Simulation summary

Formula, Symmetry, Functional, "Average O 1s binding energy (HSE06, core hole) [eV]"
Ruddlesden-Popper barium orthostannate, "I4/mmm, tetragonal", "HSE06, with a core hole and no reference", 526.15